DFT results

Bi5ZnLa8 (space group I-4) | r2SCAN+rVV10 | DOS(E_F): 0.98 per eV per atom
ScMgRbF6 (space group Imma) | r²SCAN | m_h* (∥ c): 14 m_0 | hole effective mass along the a axis: 15 m_0 | m*_h,b: 26 m_0
BaN (space group C2/m) | r2SCAN+rVV10 | K/G: 1.60 | longitudinal elastic wave velocity (v_l): 3.28 km/s | shear wave velocity: 1.92 km/s | mean sound velocity v_m: 2.13 km/s | Debye temperature T_D: 219 K | κ_L,min: 0.48 W/(m K)
In4Mg7Sr3 (space group C2/m) | r²SCAN | occupation n_5s per In atom: 1.7 | E_F-referenced center of mass of the occupied In 5s partial DOS: -5.50 eV | occupation n_5p per In atom: 3.7 | E_F-referenced center of mass of the occupied In 5p partial DOS: -1.61 eV
MgLa3Sr3Te8 (space group R-3m) | r2SCAN+rVV10 | real part of the dielectric constant at a wavelength of 633 nm: 6.7 | ε″(633 nm): 0.26
Al16Pt9Ce2 (space group Immm) | r²SCAN | average volume per atom: 17 Å3/atom
PbSe2O6 (space group P2_1/c) | r²SCAN | occupation n_6s per Pb atom: 0.9 | occupied Pb 6s band center relative to the valence band maximum: -7.41 eV | occupation n_6p per Pb atom: 0.9 | occupied Pb 6p band center relative to the valence band maximum: -4.32 eV | occupation n_4p per Se atom: 2.1 | occupied Se 4p band center relative to the valence band maximum: -4.51 eV
ZnBeCr4S8 (space group F-43m) | r²SCAN | average volume per atom: 17 Å3/atom
V2CoPt2 (space group C2/m) | r²SCAN | (ρλ)_max (worst transport axis): 22.0 ×10⁻¹⁶ Ω m²
BaAlBO3F2 (space group P-62c) | r²SCAN | main component V_zz of the EFG tensor at Ba: -2.56 ×10²¹ V/m² | asymmetry parameter of the electric field gradient at Ba: 0.00 | modulus of the barium nuclear quadrupole coupling e²Qq/h: 14.6 MHz | highest NQR transition frequency for Ba: 7.31 MHz | main component V_zz of the EFG tensor at Al: 1.54 ×10²¹ V/m² | asymmetry parameter of the electric field gradient at Al: 0.00
C15H15NO4S (space group P-1) | r2SCAN+rVV10 | d_NN(H–N): 1.02 angstrom | d_NN(C–H): 1.08 angstrom | d_NN(C–O): 1.22 angstrom | closest C–C contact distance: 1.38 angstrom | d_NN(O–S): 1.43 angstrom
FeSbO2F2 (space group C2/c) | r2SCAN+U | main component V_zz of the EFG tensor at Fe: -8.41 ×10²¹ V/m² | asymmetry parameter of the electric field gradient at Fe: 0.15 | main component V_zz of the EFG tensor at Sb: -36.6 ×10²¹ V/m² | asymmetry parameter of the electric field gradient at Sb: 0.31 | modulus of the antimony nuclear quadrupole coupling e²Qq/h: 480 MHz | highest NQR transition frequency for Sb: 141 MHz
ZnZr4O2 (space group Cmcm) | r²SCAN | stiffness matrix element C11: 242 GPa | stiffness matrix element C12: 127 GPa | stiffness matrix element C13: 114 GPa | stiffness matrix element C22: 221 GPa | stiffness matrix element C23: 118 GPa | stiffness matrix element C33: 278 GPa
Al3GaPt4 (space group R3) | r²SCAN | d_NN(Pt–Al): 2.60 angstrom | d_NN(Pt–Ga): 2.61 angstrom
Pr3NbO7 (space group Cmcm) | r2SCAN shifted to the HSE06 gap | long-wavelength index of refraction: 2.10 | ε_∞: 4.40 | refractive index n (λ = 589 nm): 2.15 | double refraction at long wavelengths: 0.034 | double refraction for 589 nm light: 0.038 | V_d: 30
KB5O9H2 (space group P2_1/c) | r²SCAN | occupation n_3p per K atom: 6.0 | occupied K 3p band center relative to the valence band maximum: -10.57 eV | occupation n_1s per H atom: 0.4 | occupied H 1s band center relative to the valence band maximum: -6.53 eV | occupation n_2p per B atom: 1.1 | occupied B 2p band center relative to the valence band maximum: -4.66 eV